First-principles data

[PBEsol ΔSCF on r2SCAN geometries] C (space group Fd-3m), Ru on C's site, charge 0, atom: C with 3 C at 1.51 Å and 1 Ru at 1.81 Å, 1.8 Å from the defect (remark: such values missed their lab check): C 1s core-electron binding energy shift (ΔCEBE) relative to the pristine lattice = -1.17 eV
[RPBE ΔSCF on r2SCAN+rVV10 geometries] bare Rh(111), C atom (bonded to H and C, and to 2 Rh of the surface; one of 2 alike) of intact adsorbed C2H2, coverage 1.01 per nm² (remark: not checked against measurements): C 1s BE shift from C bonded to H and C in C2H2 vapor, with the adsorbate-free surface's WF added = -2.80 eV
[r2SCAN ΔSCF on r2SCAN+rVV10 geometries] Si(100)-(2×1), with one F on each dimer atom, C atom (in C2H5; bonded to 2 H and C, and to Si of the surface) of reacted GaEt3 (split into C4H10FGa (with F from the slab, with no bond to the surface) and C2H5 (on Si)), coverage 0.85 per nm² (remark: not checked against measurements; other products may be lower): core-level C 1s binding-energy shift (relative to C bonded to 2 H, C and Ga in gaseous GaEt3) = 0.56 eV, initial-state part of the C 1s shift (relative to C bonded to 2 H, C and Ga in gaseous GaEt3) = 2.20 eV, final-state (screening) part of the C 1s shift (relative to C bonded to 2 H, C and Ga in gaseous GaEt3) = -1.64 eV
[r2SCAN ΔSCF on r2SCAN+rVV10 geometries] adsorbate-free Ru (0001) facet, C atom (in C4H4S; bonded to H and 2 C, and to Ru of the surface; one of 2 alike) of reacted thiophene (rearranged), coverage 0.99 × 10¹⁴ cm⁻² (remark: not checked against measurements; other products may be lower): core-level C 1s binding-energy shift (relative to C bonded to H and 2 C in gaseous thiophene, after adding the adsorbate-free surface's work function) = -1.28 eV, initial-state part of the C 1s shift (relative to C bonded to H and 2 C in gaseous thiophene, after adding the adsorbate-free surface's work function) = 1.75 eV, final-state (screening) part of the C 1s shift (relative to C bonded to H and 2 C in gaseous thiophene, after adding the adsorbate-free surface's work function) = -3.03 eV
[r2SCAN ΔSCF on r2SCAN+rVV10 geometries] clean TiN(100), C atom (bonded to O and 2 C) of intact adsorbed hexafluoroacetylacetone (enol), coverage 0.86 × 10¹⁴ cm⁻² (remark: not checked against measurements; at best metastable, as a reacted form is lower): core-level C 1s binding-energy shift (relative to C bonded to O and 2 C in gaseous Hhfac, 1.23, 1.43 and 1.54 Å from its heavy neighbours, after adding the adsorbate-free surface's work function) = -5.41 eV, initial-state part of the C 1s shift (relative to C bonded to O and 2 C in gaseous Hhfac, 1.23, 1.43 and 1.54 Å from its heavy neighbours, after adding the adsorbate-free surface's work function) = -2.56 eV, final-state (screening) part of the C 1s shift (relative to C bonded to O and 2 C in gaseous Hhfac, 1.23, 1.43 and 1.54 Å from its heavy neighbours, after adding the adsorbate-free surface's work function) = -2.85 eV
[PBEsol ΔSCF on r2SCAN+rVV10 geometries] surface of dried amorphous SiO2, with exposed Si atoms under strain and 1.4 free OH per square nanometre, C atom (in C2H3O2; bonded to 3 H and C) of reacted acetic acid (split into C2H3O2 (on Si) and H (on O)), coverage 0.69 × 10¹⁴ cm⁻² (remark: not checked against measurements; one small patch, and a learned potential made the glass; the surface is metastable, as it has a lower form; other products may be lower): C 1s binding energy shift relative to C bonded to 3 H and C in gas-phase AcOH = -0.03 eV
[HSE06 ΔSCF on r2SCAN+rVV10 geometries] Si3N4 (amorphous, 4.3 NH2 + 4.3 NH per nm²), C atom (bonded to 3 H and N; one of 8 alike) of intact adsorbed Mo(NMe2)4, coverage 0.86 × 10¹⁴ cm⁻² (remark: not checked against measurements; one small patch, and a learned potential made the glass; the surface is metastable, as it has a lower form; partly dissociated, with a bond stretched by over 18%; a bond of the surface opens): core-level C 1s binding-energy shift (relative to C bonded to 3 H and N in gaseous Mo(NMe2)4) = -0.61 eV
[PBEsol ΔSCF on r2SCAN+rVV10 geometries] adsorbate-free Ir (111) facet, C atom (bonded to 3 H and N; one of 6 alike) of intact adsorbed SiH(NMe2)3, coverage 0.98 × 10¹⁴ cm⁻² (remark: not checked against measurements; at best metastable, as a reacted form is lower): C 1s binding energy shift with respect to C bound to 3 H and one N in gaseous tris(dimethylamino)silane after addition of the adsorbate-free substrate's work function = -0.28 eV